With r²SCAN+rVV10, we obtain for SiH2(NEt2)2 adsorbed on a free monolayer of MoS2 (coverage 0.72 per nm², intact) a smallest interatomic distance between non-bonded adsorbate H and surface S atoms of 2.77 angstrom.